* Tb2HfAl9 (P4/mmm), H interstitial (H_i): r2SCAN (remark: 4f moments left out) binding energy Eb of one inserted H atom -0.50 eV, effective volume of one added hydrogen atom 4.3 Å³, change in total magnetization of the cell upon insertion of one H atom 0.00 μ_B
* GdNiZn (P-62m), H interstitial (H_i): r2SCAN binding energy Eb of one inserted H atom 0.50 eV, effective volume of one added hydrogen atom 3.8 Å³, change in total magnetization of the cell upon insertion of one H atom 0.18 μ_B
* CaNi2 (P6_3/mmc), H interstitial (H_i): r2SCAN binding energy Eb of one inserted H atom 0.61 eV, effective volume of one added hydrogen atom 5.4 Å³, change in total magnetization of the cell upon insertion of one H atom 0.05 μ_B
* VW2B4 (Immm), H interstitial (H_i): r2SCAN binding energy Eb of one inserted H atom -1.64 eV, effective volume of one added hydrogen atom 3.4 Å³, change in total magnetization of the cell upon insertion of one H atom 0.00 μ_B
* C15 LaMg2 (Fd-3m), interstitial H: r2SCAN binding energy Eb of one inserted H atom 0.46 eV, effective volume of one added hydrogen atom 3.5 Å³, change in total magnetization of the cell upon insertion of one H atom 0.00 μ_B
* GdPdZn (P-62m), interstitial H: r2SCAN binding energy Eb of one inserted H atom 0.23 eV, effective volume of one added hydrogen atom 4.2 Å³, change in total magnetization of the cell upon insertion of one H atom 29.98 μ_B
* Lu5Pt2Sn (I4/mcm), H interstitial (H_i): PBE binding energy Eb of one inserted H atom 1.00 eV, effective volume of one added hydrogen atom -0.2 Å³, change in total magnetization of the cell upon insertion of one H atom 0.00 μ_B
* LaRh3B2 (P6/mmm), H interstitial (H_i): r2SCAN binding energy Eb of one inserted H atom -0.55 eV, effective volume of one added hydrogen atom 3.6 Å³, change in total magnetization of the cell upon insertion of one H atom 0.00 μ_B
* LaCu4Al8 (I4/mmm), interstitial H: r2SCAN binding energy Eb of one inserted H atom -0.57 eV, effective volume of one added hydrogen atom 2.0 Å³, change in total magnetization of the cell upon insertion of one H atom 0.00 μ_B
* TiIr3B4 (P6_3/m), H interstitial (H_i): r2SCAN binding energy Eb of one inserted H atom -1.64 eV, effective volume of one added hydrogen atom 2.6 Å³, change in total magnetization of the cell upon insertion of one H atom 0.00 μ_B
* alpha-MoB2 (P6/mmm), interstitial H: r2SCAN binding energy Eb of one inserted H atom -1.39 eV, effective volume of one added hydrogen atom 10.7 Å³, change in total magnetization of the cell upon insertion of one H atom 0.00 μ_B
* Pd9B (P-31m), H interstitial (H_i): PBEsol binding energy Eb of one inserted H atom 0.40 eV, effective volume of one added hydrogen atom 2.5 Å³, change in total magnetization of the cell upon insertion of one H atom 0.00 μ_B
* SmIr3B2 (P6/mmm), H interstitial (H_i): r2SCAN (remark: 4f moments left out) binding energy Eb of one inserted H atom -0.62 eV, effective volume of one added hydrogen atom 3.4 Å³, change in total magnetization of the cell upon insertion of one H atom 0.00 μ_B
* Ir2BeAl (Fm-3m), H interstitial (H_i): r2SCAN binding energy Eb of one inserted H atom -0.74 eV, effective volume of one added hydrogen atom 3.4 Å³, change in total magnetization of the cell upon insertion of one H atom 0.00 μ_B
* Mo2CuAl5 (P4_2/nnm), H interstitial (H_i): r2SCAN binding energy Eb of one inserted H atom -0.58 eV, effective volume of one added hydrogen atom 3.1 Å³, change in total magnetization of the cell upon insertion of one H atom 0.00 μ_B
* LaPt2Al2 (I4/mmm), H interstitial (H_i): r2SCAN binding energy Eb of one inserted H atom -0.03 eV, effective volume of one added hydrogen atom 4.7 Å³, change in total magnetization of the cell upon insertion of one H atom 0.00 μ_B